First-principles data

r²SCAN run on BeZnS2 (I-42d), Ga substituting for Zn, 1 in 8 finished: energy of substitution = 2.02 eV
r2SCAN+D3(BJ)+SOC run on K5AuCl4 (C2/m) (remark: doubtful: it includes the strain energy of another functional's geometry) finished: formation enthalpy = -1.85 eV atom⁻¹
r²SCAN run on NbRu3Ge2 (P4/mmm) finished: volume = 14.3 Å³ per atom
GGA-PBEsol run on BaSrLa8Mg2 (I4/mmm, No. 139) finished: volume = 35.3 Å³ per atom
r2SCAN+SOC run on Hf2MoPtSi2(110) slab (Pmc21, No. 26), 10.1 Å thick layer finished: specific surface energy = 2.51 J/m²
HSE06 run on CaAsN (P21/m, No. 11) finished: calculated energy gap between occupied and unoccupied states = 0.029 eV
GGA-PBEsol run on BaSc2As2(101) slab (I4/mmm, No. 139), 12.5 Å thick layer finished: density of states N(E) averaged over approximately E_F ± 0.2 eV = 1.139 states/eV per atom
HSE06 run on FeCoPdNi (P4mm), (110) surface, 7.2 Å film finished: density of states N(E) averaged over approximately E_F ± 0.2 eV = 0.273 states/eV per atom, spin polarization around the Fermi energy = -10.81 %, maximum local spin moment = 3.449 Bohr magnetons
HSE12 run on K2H2Co3V2O10 (C2/m, No. 12) finished: maximum local spin moment = 2.715 Bohr magnetons
HISS run on ZrPdIn2(001) slab (Cmcm, No. 63), 13.9 Å thick layer (remark: doubtful: it includes the strain energy of another functional's geometry) finished: specific surface energy = 1.60 J/m²
HSE06 run on In2Ga2STe3(11-20) slab (R3m, No. 160), 4.1 Å thick layer finished: calculated bandgap energy = 1.10 eV
HSE06 run on La3Au2As4, (010)-cut slab, ≈8-Å-thick layer with the outermost As substituted by P, indices in the ordered crystal's lattice basis finished: calculated bandgap energy = 0.00 eV
MS2 run on HfTe2 (R-3m) finished: density of states N(E) averaged over approximately E_F ± 0.2 eV = 0.238 states/eV per atom, mean Fermi velocity ⟨v_F⟩ = 4.519 10⁵ m/s
GGA-PBEsol run on W2Mo, (101)-cut slab, thickness ≈ 12 Å, indexed as {310} in the underlying cubic cell, Cr substituted for the outermost W finished: magnetization M = 0.26 μB per atom
GGA-PBEsol run on ScAuAl (P-62c) finished: density of states N(E) averaged over approximately E_F ± 0.4 eV = 0.461 states/eV per atom
r²SCAN run on YAgSn(10-10) slab (P63mc, No. 186), 12.1 Å thick layer finished: density of states N(E) averaged over approximately E_F ± 0.2 eV = 0.416 states/eV per atom